Computed values

Within r2SCAN+rVV10, monoclinic HfTa₂Te₆ (C2/m) is found to have a compression modulus of 33 GPa.
tetragonal NdFe₂Ge₂ (I4/mmm) (j: 0.4, double counting: fixed, bands: r2scan, kelvin: 600) was studied in r2SCAN+DMFT at 600 K with J = 0.4 eV and a fixed double counting, where its sensitivity of the electrical resistivity to a factor-of-ten decrease in the assumed scattering rate equals 54 %.
Within r²SCAN, tetragonal TmHgO (P4/nmm) is found to have a volumetric mass density of 11.46 g/cm3, an E_compound − E_competing phases of -16 meV/atom and an electronic DOS g(EF) of 0.23 per eV per atom.
monoclinic RbSnH (P2₁/m) was studied in r2SCAN+rVV10, where its compression modulus equals 16 GPa.
As measured, Bi2O3 (P-421c) has a band gap of 2.58 eV (β, indirect). Within HSE, tetragonal bismuth trioxide (P4̄2₁c) is found to have a calculated Eg of 2.7 eV.
Within r2SCAN+rVV10, LiHgBr3 (Pnma) is found to have an atomic volume of 28 Å³ per atom.
Ni8AlSi2 (Immm) was studied in r²SCAN, where its second-highest principal plasma energy divided by the highest equals 0.70, its solar absorptance αs (flat surface) equals 35 %, its light transmittance τv of a layer of thickness 200 nm under daylight illumination equals 0.00 %, its plasmonic figure of merit −ε′/ε″ at 555 nm equals 0.67, its reflectivity R(λ = 555 nm) equals 64 % and its difference in reflectivity between polarization directions at a wavelength of 555 nm equals 5 points.
trigonal Mo₂Te₃Se (P3m1) was studied in rev-vdW-DF2, where its E_form equals -0.3 eV atom⁻¹.